First-principles data

## In$_{3}$Se$_{2}$ (R$\bar{3}$m, no. 166)
r2SCAN+rVV10 results
imaginary part of the interband dielectric function averaged over 800–2500 nm: 17.1
average C$_{abs}$/V of a small sphere in water (λ = 700–1350 nm): 7.28 μm² per μm³
average C$_{abs}$/V of a small sphere in water (λ = 400–700 nm): 10.8 μm² per μm³

## MoOF$_{3}$ (molybdenum oxytrifluoride) (P2$_{1}$/c, no. 14), (100) facet
r2SCAN meta-GGA results
E$_{vac}$ − E$_{VBM}$: 6.80 eV

## Ca$_{3}$Ga$_{4}$ (Immm, no. 71)
r2SCAN meta-GGA results
bulk modulus: 39 GPa

## Nb3B2 (P4/mbm), (001) surface
r2SCAN meta-GGA results
surface energy γ: 3.49 J m-2

## MgMn$_{6}$Ge$_{6}$ (Cmmm, no. 65)
r2SCAN meta-GGA results
density ρ: 6.69 g cm⁻³
decomposition energy ΔE$_{d}$ (compound minus competing phases): 57 meV/atom
E$_{coh}$: 3.54 eV atom⁻¹
density of states at the Fermi energy: 0.37 per eV per atom

## Fe$_{5}$Al$_{4}$Si (C2/m, no. 12), gap: HSE06, wavelength: 365, period: 100, width: 30, height: 150
Meep, on r2SCAN results
WGP extinction ratio at 365 nm: 23.7 dB
wire-grid transmission for the passed polarisation at 365 nm: 66 %

## KPtAg (Imma, no. 74)
r2SCAN+rVV10 results
bulk modulus: 79 GPa

## (0001) CoRu$_{3}$ surface (P6$_{3}$/mmc, no. 194)
r2SCAN meta-GGA results
work function: 4.99 eV

## RbCrUO$_{6}$ (P2$_{1}$/c, no. 14)
r2SCAN+U results
site magnetic moment (max.): 0.80 μB
net magnetization: 0.00 T
lowest energy among non-FM spin configurations, referenced to FM: -2 meV per magnetic atom

## orthorhombic nickel(II) arsenate
r2SCAN+U with the gap of HSE06, with independent particles results
k (film, λ = 248 nm): 0.05
film n at 248 nm: 2.37

## Cu$_{3}$SiO$_{4}$ (Cccm, no. 66)
r2SCAN+U results
density ρ: 4.67 g cm⁻³
decomposition energy ΔE$_{d}$ (compound minus competing phases): 73 meV/atom

## V$_{2}$RuC (P6$_{3}$/mmc, no. 194)
phonons alone in r2SCAN, at 300 K results
conduction-electron mean free path at 300 K calculated with r2SCAN plus any correction for spin-orbit interaction: 2.7 nm
phonon-limited electrical resistivity at 300 K: 34.90 uOhm cm

## Co$_{4}$NiCd$_{5}$ (P4/mmm, no. 123)
r2SCAN meta-GGA results
density ρ: 9.19 g cm⁻³
decomposition energy ΔE$_{d}$ (compound minus competing phases): 294 meV/atom
E$_{coh}$: 2.61 eV atom⁻¹
density of states at the Fermi energy: 0.41 per eV per atom

## Ca$_{5}$B$_{3}$N$_{6}$ (Im$\bar{3}$m, no. 229)
r2SCAN meta-GGA results
atomic volume: 14.1 A^3/atom

## (0001) In$_{6}$WO$_{12}$ surface (R$\bar{3}$, no. 148)
r2SCAN+rVV10 results
E$_{vac}$ − E$_{VBM}$: 7.18 eV

## NaMn$_{2}$Cl$_{6}$ (C2/m, no. 12)
r2SCAN meta-GGA results
density ρ: 2.70 g cm⁻³
decomposition energy ΔE$_{d}$ (compound minus competing phases): 2 meV/atom
E$_{coh}$: 3.31 eV atom⁻¹